Q: What does MACE-MPA-0 (machine-learned potential) give for tetragonal NiSbO₄ (#109)?
A: The elastic constant C44 is 78.93 GPa, the Poisson's ratio (Hill average) is 0.286, the longitudinal speed of sound in a polycrystal is 6.340 km/s, the transverse speed of sound in a polycrystal is 3.471 km/s and the elastic Debye temperature is 517.1 K.

Q: What does PET-OMat-S (machine-learned potential) give for tetragonal MgMnRu₄Ga₂ (#123)?
A: The elastic constant C44 is 119.2 GPa, the Poisson's ratio (Hill average) is 0.302, the longitudinal speed of sound in a polycrystal is 5.681 km/s, the transverse speed of sound in a polycrystal is 3.023 km/s and the elastic Debye temperature is 418.0 K.

Q: What does MACE-MPA-0 (machine-learned potential) give for trigonal Co₂AlPb₂ (#164)?
A: The elastic constant C44 is 4.01 GPa and the Poisson's ratio (Hill average) is 0.334.

Q: What does PET-OMat-S (machine-learned potential) give for Nb3HfSi2Sn2 (P-6m2)?
A: The elastic constant C44 is 119.4 GPa, the Poisson's ratio (Hill average) is 0.287, the longitudinal speed of sound in a polycrystal is 5.191 km/s, the transverse speed of sound in a polycrystal is 2.837 km/s and the elastic Debye temperature is 347.3 K.

Task: estimate the BLYP result for MgHfPd2 (Fm-3m).
Answer: elastic constant C44 44.01 GPa, Poisson's ratio (Hill average) 0.358, longitudinal speed of sound in a polycrystal 4.228 km/s, transverse speed of sound in a polycrystal 1.986 km/s and elastic Debye temperature 253.8 K

Task: estimate the MACE-MPA-0 (machine-learned potential) result for tetragonal IrCoPb₂ (#123).
Answer: elastic constant C44 4.18 GPa, Poisson's ratio (Hill average) 0.465, longitudinal speed of sound in a polycrystal 2.709 km/s, transverse speed of sound in a polycrystal 0.689 km/s and elastic Debye temperature 87.90 K

Task: estimate the DFT-PBEsol result for rhombohedral Nb₂GaAl₃ (#166).
Answer: elastic constant C44 92.09 GPa, Poisson's ratio (Hill average) 0.246, longitudinal speed of sound in a polycrystal 6.691 km/s, transverse speed of sound in a polycrystal 3.885 km/s and elastic Debye temperature 515.6 K

Task: estimate the PET-OMat-S (machine-learned potential) result for rhombohedral IrAlF₆ (#148).
Answer: elastic constant C44 65.81 GPa, Poisson's ratio (Hill average) 0.146, longitudinal speed of sound in a polycrystal 3.989 km/s, transverse speed of sound in a polycrystal 2.568 km/s and elastic Debye temperature 366.1 K

Q: What does DFT-r2SCAN give for Mg2BiI (P4/mmm)?
A: The elastic constant C44 is 24.71 GPa.

Q: What does PET-OMat-S (machine-learned potential) give for tetragonal LuScRh₂Te₂ (#115)?
A: The elastic constant C44 is 58.02 GPa, the Poisson's ratio (Hill average) is 0.287, the longitudinal speed of sound in a polycrystal is 4.574 km/s, the transverse speed of sound in a polycrystal is 2.502 km/s and the elastic Debye temperature is 298.4 K.

Q: What does PET-MAD-S 1.6 (machine-learned potential) give for hexagonal SrAgBi (#187)?
A: The elastic constant C44 is 16.96 GPa, the Poisson's ratio (Hill average) is 0.262, the longitudinal speed of sound in a polycrystal is 3.067 km/s, the transverse speed of sound in a polycrystal is 1.743 km/s and the elastic Debye temperature is 184.2 K.

Task: estimate the PET-OMat-S (machine-learned potential) result for Ti2Fe (I4/mmm).
Answer: elastic constant C44 47.19 GPa, Poisson's ratio (Hill average) 0.322, longitudinal speed of sound in a polycrystal 6.160 km/s, transverse speed of sound in a polycrystal 3.159 km/s and elastic Debye temperature 435.6 K

Task: estimate the MACE-MPA-0 (machine-learned potential) result for hexagonal Pd₂BiTe (#187).
Answer: elastic constant C44 24.72 GPa, Poisson's ratio (Hill average) 0.372, longitudinal speed of sound in a polycrystal 3.341 km/s, transverse speed of sound in a polycrystal 1.506 km/s and elastic Debye temperature 178.6 K

Q: What does DFT (LDA) give for cubic NiMg₃ (#221)?
A: The elastic constant C44 is 59.52 GPa, the Poisson's ratio (Hill average) is 0.283, the longitudinal speed of sound in a polycrystal is 5.802 km/s, the transverse speed of sound in a polycrystal is 3.190 km/s and the elastic Debye temperature is 416.4 K.

Task: estimate the MACE-MPA-0 (machine-learned potential) result for tetragonal Fe₇Al (#139).
Answer: elastic constant C44 127.5 GPa, Poisson's ratio (Hill average) 0.294, longitudinal speed of sound in a polycrystal 6.394 km/s, transverse speed of sound in a polycrystal 3.455 km/s and elastic Debye temperature 502.5 K

Task: estimate the GFN1-xTB (tight binding) result for tetragonal TaPd₇ (#139).
Answer: elastic constant C44 64.42 GPa, Poisson's ratio (Hill average) 0.353, longitudinal speed of sound in a polycrystal 4.331 km/s, transverse speed of sound in a polycrystal 2.063 km/s and elastic Debye temperature 279.1 K